Computed values

Compound & Space group & Theory & Remark & Result \\
\hline
Co$_{6}$Pt$_{2}$H & P-3m1 & r²SCAN & - & largest atomic moment 1.89 μB; magnetisation 1.42 T; size of the spin polarisation at Fermi level 48 %; lead of parallel spins over the best other order 132 meV per magnetic atom \\
ZrTi$_{2}$Co$_{4}$Sn & I4/mmm & r²SCAN & - & largest atomic moment 1.36 μB; magnetisation 0.40 T; size of the spin polarisation at Fermi level 100 %; lead of parallel spins over the best other order 13 meV per magnetic atom \\
CsMgVF$_{6}$ & Imma & r²SCAN+U & - & largest atomic moment 1.52 μB; magnetisation 0.00 T; lead of parallel spins over the best other order -1 meV per magnetic atom \\
La4Mg2CuCd & P4/mmm & r²SCAN & - & largest atomic moment 0.13 μB; magnetisation 0.03 T; size of the spin polarisation at Fermi level 2 %; lead of parallel spins over the best other order 7 meV per magnetic atom \\
PaRu$_{2}$Si$_{2}$ & I4/mmm & r²SCAN & the magnetic order is undecided & largest atomic moment 0.28 μB; magnetisation 0.05 T; size of the spin polarisation at Fermi level 28 %; lead of parallel spins over the best other order 1 meV per magnetic atom \\
Ag$_{2}$ReI$_{6}$ & R-3 & r²SCAN+rVV10 & - & largest atomic moment 2.02 μB; magnetisation 0.00 T; lead of parallel spins over the best other order -37 meV per magnetic atom \\
Mn$_{4}$Co$_{2}$GaAl & P1 & r²SCAN & - & largest atomic moment 3.50 μB; magnetisation 1.87 T; size of the spin polarisation at Fermi level 26 % \\
CrWMoO$_{6}$ & P312 & r²SCAN & - & largest atomic moment 2.21 μB; magnetisation 0.00 T \\
Cu2MnVCl6 & R-3 & GGA-PBE & - & largest atomic moment 4.30 μB; magnetisation 0.11 T; lead of parallel spins over the best other order -37.6 meV per magnetic atom \\
RbVHSe & P4/mmm & r²SCAN+rVV10 & - & largest atomic moment 1.66 μB; magnetisation 0.00 T; lead of parallel spins over the best other order -438.4 meV per magnetic atom \\
CoNbTe$_{2}$ & P2$_{1}$/c & r²SCAN+rVV10 & - & largest atomic moment 1.23 μB; magnetisation 0.00 T; size of the spin polarisation at Fermi level 0.0 %; lead of parallel spins over the best other order -8 meV per magnetic atom \\
Fe$_{2}$Se$_{3}$ & C2/m & r²SCAN & - & largest atomic moment 3.11 μB; magnetisation 0.00 T; lead of parallel spins over the best other order -369.3 meV per magnetic atom \\
Li5Cu3O6(O2)2 & C2/m & GGA-PBE & - & largest atomic moment 0.36 μB; magnetisation 0.13 T; size of the spin polarisation at Fermi level 69 %; lead of parallel spins over the best other order 0.0 meV per magnetic atom \\
Na$_{3}$Mn$_{2}$O$_{5}$ & P-1 & r²SCAN+U & - & largest atomic moment 3.29 μB; magnetisation 0.00 T; lead of parallel spins over the best other order -13.9 meV per magnetic atom \\
Tl$_{2}$CuBeF$_{6}$ & P-1 & r²SCAN & - & largest atomic moment 0.78 μB; magnetisation 0.07 T; lead of parallel spins over the best other order 0.0 meV per magnetic atom \\
Fe7P & Im-3m & r²SCAN & - & largest atomic moment 2.84 μB; magnetisation 2.32 T; size of the spin polarisation at Fermi level 22 %; lead of parallel spins over the best other order 232 meV per magnetic atom \\
MnPdAu & I4mm & r²SCAN & - & largest atomic moment 4.12 μB; magnetisation 0.00 T; size of the spin polarisation at Fermi level 0.0 %; lead of parallel spins over the best other order -52 meV per magnetic atom \\
Eu$_{3}$BO$_{6}$ & Cmc2$_{1}$ & r²SCAN & - & largest atomic moment 5.96 μB; magnetisation 1.62 T; lead of parallel spins over the best other order 7 meV per magnetic atom \\
MnCrF$_{5}$ & C2/c & GGA-PBE & - & largest atomic moment 4.03 μB; magnetisation 0.00 T; lead of parallel spins over the best other order -4 meV per magnetic atom \\
Ta$_{4}$Co$_{5}$Si$_{3}$ & C2/m & r²SCAN & - & largest atomic moment 0.56 μB; magnetisation 0.00 T; size of the spin polarisation at Fermi level 0.0 %; lead of parallel spins over the best other order -2 meV per magnetic atom \\
Eu$_{2}$SnSb$_{2}$H$_{2}$ & P-4m2 & GGA-PBE & - & largest atomic moment 6.50 μB; magnetisation 0.95 T; size of the spin polarisation at Fermi level 78 %; lead of parallel spins over the best other order 7 meV per magnetic atom \\
TiTc$_{2}$O$_{6}$ & C2/m & r²SCAN & - & largest atomic moment 1.04 μB; lead of parallel spins over the best other order -138 meV per magnetic atom \\
YMnCo & I4$_{1}$md & r²SCAN & - & largest atomic moment 3.11 μB; magnetisation 0.00 T; size of the spin polarisation at Fermi level 0.0 %; lead of parallel spins over the best other order -76 meV per magnetic atom \\
LiCo2Se2 & P-3m1 & r²SCAN & - & largest atomic moment 1.92 μB; magnetisation 0.00 T; size of the spin polarisation at Fermi level 0.0 %; lead of parallel spins over the best other order -7 meV per magnetic atom \\